DFT results

VSnS2Se2 (space group Pm), (100)-plane biaxial strain: +1.5% | r2SCAN+rVV10 | net magnetic moment: 0.14 μB/atom
WCo2Al3 (space group P4/mmm) | PBEsol | lowest optical phonon at the zone centre (negative if imaginary): 98.51 cm⁻¹
Ta3ReS6Se2 (space group Imm2), +1.5% biaxial strain in the (010) plane | HSE06+D3(BJ) | calculated band gap: 0.00 eV
AgNCO (space group P21/m), at 4.5 GPa | PBEsol+D3(BJ) | calculated smallest direct gap: 3.046 eV
LaY2B6 (space group R-3m), +1% biaxial strain in the (0001) plane | WC | density of states within about 0.2 eV of the Fermi level: 0.429 states/eV per atom
BaIr2Ga5 (space group Immm) | r2SCAN | volume: 20.6 Å³/atom
Sc4InGaN2 (space group P-6m2) | MACE-MPA-0 (machine-learned potential) | elastic constant C44: 53.35 GPa | Poisson's ratio (Hill average): 0.234 | longitudinal speed of sound in a polycrystal: 6.008 km/s | transverse speed of sound in a polycrystal: 3.539 km/s | elastic Debye temperature: 457.4 K
carbon dioxide-I, external pressure of 1.5 GPa | TASK | calculated band gap: 9.53 eV
Mn4FePtNi4 (space group P4/m) | LDA | formation energy: 0.14 eV/atom
Zr4BN3 (space group Pm-3m), external pressure of 6 GPa | PBEsol | volume: 12.0 Å³/atom
Ruddlesden-Popper Ba4Zr3S10 (space group I4/mmm), uniaxial strain ε = -3% along [110] | HSE06 | volume: 26.0 Å³/atom
TaNb3W2Mo6 (space group Immm) | SOGGA (remark: doubtful: it includes the strain energy of another functional's geometry) | formation energy: -0.07 eV/atom
Co9ZnGa2 (space group P4/mmm), at 12 GPa | GAM | net magnetic moment: 1.11 μB/atom
SbN9 (space group R-3) | MS1 | onset of strong absorption (10 per μm): 4.001 eV | reflectance at 589 nm: 14.51 % | refractive index at 589 nm: 2.230 | extinction coefficient at 589 nm: 0.000 | refractive index at 193 nm: 1.648 | extinction coefficient at 193 nm: 2.034
Nb2S3Te, sheet | mBEEF (remark: doubtful) | work function: 6.13 eV
ScCuP2Se6 (space group P-31c), constrained to the ScAgP2Se6 lattice | HSE06+D3(BJ) | calculated band gap: 1.78 eV